[r2SCAN] V3S4 (P63/m): net spin moment = 0.00 Bohr magnetons per atom
[r2SCAN] MgTi3Ni4 (R-3m) (remark: the magnetic order is undecided): largest local moment = 0.20 Bohr magnetons, magnetisation μ0M = 0.00 T, absolute spin polarisation at the Fermi level = 0.00 %, energy of the lowest non-ferromagnetic order relative to the ferromagnetic state = -1 meV per magnetic atom
[r2SCAN] ZrVTc₂ (Fm3̄m): ΔHf = -0.33 eV atom⁻¹
[r2SCAN] ordered AgIn₀.₅Ga₀.₅O₂ (P2/m), neutral vacant O site (Va_O): ΔM_tot per vacancy = 0.00 Bohr magnetons
[r2SCAN] KGd(CO₃)F₂(011) slab (Fddd): E_surf = 0.35 J m-2
[r2SCAN+U] Li₅Ni₃Mn₂O₁₀ (P1): shear modulus G = 80 GPa, tensile modulus = 200 GPa
[r2SCAN+rVV10] Li₂ZrS₃ (C2/m): energy of the next band above the CBM at the same k-point, relative to the CBM = 0.69 eV, closest approach in energy of the top valence band to the next lower band around the VBM = 0.00 eV, effective hole mass mh* along the direction of smallest mass = 0.66 m₀, largest principal effective mass of holes = 1.15 m₀, magnitude of the exchange splitting of the valence band edge = 0.00 eV, VB1–VB2 splitting at the VBM = 0.01 eV
[r2SCAN+rVV10] LiTi₂Cl₆ (P3̄1m): ρ_calc = 2.73 g/cm³, formation energy with respect to competing phases = -17 meV per atom, E_coh = 4.16 eV atom⁻¹
[PBEsol] Ca3Au3In (Pnma), (102) surface: E_surf = 0.89 J m-2
[r2SCAN+rVV10] Li₂Ac₂Sn₃ (Cmcm): B0 = 50 GPa
[HSE06] LiBiO₃ (R3̄): theoretical smallest valence-to-conduction band separation at the same k-point = 3.09 eV, theoretical SOC-corrected band gap = 2.92 eV, ρ_calc = 7.01 g/cm³, formation energy with respect to competing phases = 62 meV per atom; vs experiment: LiBiO3 (Pccn): optical gap = 1.8 eV (diffuse reflectance), optical gap = 1.63 eV (diffuse reflectance)
[RPBE] Dy₅Se₄(101̄10) slab (R3̄m): H adsorption energy (RPBE) = -0.66 eV
[r2SCAN+rVV10] RbBC₄N₄ (I4₁/a): ρ_calc = 1.67 g/cm³, formation energy with respect to competing phases = 601 meV per atom, E_coh = 5.56 eV atom⁻¹; vs experiment: density = 1.764 g/cm³ (tetragonal, calculated from X-ray cell)
[r2SCAN+rVV10] NP-LaPdSn: shear modulus G = 30 GPa, tensile modulus = 80 GPa
[r2SCAN] ordered Cd₀.₈Zn₀.₂O (R3m), Co interstitial defect (Coᵢ) (remark: may include the filling of a band, with the framework broken): binding energy Eb of one inserted Co atom = -0.49 eV
[r2SCAN] TiVI₆(101̄4) slab (R3) (remark: may be polar): E_surf = 0.13 J m-2
[the study of adsorption in HSE06+D4 (starting from r2SCAN's structures)] Ti₃C₂N(010) slab (Immm): OH adsorption energy (HSE06+D4) = -0.15 eV, chlorine adsorption energy E_ads at the HSE06-D4 level = -0.89 eV, E_ads(Cl) − E_ads(OH) (HSE06+D4) = -0.74 eV
[r2SCAN+rVV10] CaBe2Ge2-type SrPd₂Sb₂: volume per atom = 23.1 Å³ per atom
[the study of a defect (r2SCAN, against HSE06's band edges)] fergusonite LuNbO₄ (C2/c), Ca interstitial defect (Caᵢ): defect formation energy at mid-gap under the most favorable growth conditions = 2.52 eV, midgap interstitial formation energy E_form relative to the elemental phase = -0.19 eV
[r2SCAN+D4] Th2GeI2 (R-3m), (0001) surface: work function = 3.76 eV
[r2SCAN] ordered Cd₀.₂Zn₀.₈S(312) slab (I4̄): E_surf = 0.53 J m-2
[r2SCAN+rVV10] CdZn4Se5 (I-4m2): crystal elongation from the Wulff construction = 1, equilibrium morphology flatness = 1.003, area fraction of the dominant facet family in the Wulff shape = 66 %, mean specific surface energy of the Wulff polyhedron = 0.53 J m-2, formation energy E_f of 5 nm NPs = -0.697 eV atom⁻¹, sphericity of the Wulff shape = 0.91
[r2SCAN+U] Sr₃HgV₁₂O₃₂ (C2/m): volume per atom = 13.9 Å³ per atom
[the study of adsorption in HSE06 (starting from r2SCAN's structures)] τ4-FeAl₃Si₂(110) slab (Pbcn) (remark: on one of two sides that nearly tie): energy of chlorine adsorption with the Heyd–Scuseria–Ernzerhof (HSE06) functional = -1.622 eV
[PET-MAD, by classical dynamics] CdGe₂O₅ (P1̄), temperature: 1600: mean linear thermal expansion coefficient from 300 to 1600 K by molecular dynamics with a universal interatomic potential = 11.3 ppm/K
[HSE06] Zn₇Be₈PdS₁₆ (P1): theoretical band gap = 1.40 eV
[r2SCAN+rVV10] Ag₃InI₆ (C2): net spin moment = 0.00 Bohr magnetons per atom
[r2SCAN with the RPA's correction] antiperovskite Ti₃AlN, neutral vacant N site (Va_N): RPA-corrected nitrogen vacancy formation energy = 3.05 eV
[r2SCAN] Ca₄TiN₄(11̄2) slab (P1̄): E_surf = 1.22 J m-2
[r2SCAN] Gd2RuGa4Sn2 (I4/mmm), (001) surface: adsorption energy of the undissociated H₂ molecule with the r²SCAN meta-GGA = -0.10 eV
[r2SCAN+rVV10] Na₂ReBr₆(011̄5) slab (R3̄): E_surf = 0.19 J m-2
[r2SCAN+rVV10] ordered Sn₀.₅Ge₀.₅Se(001) slab (Pmc2₁): E_surf = 0.29 J m-2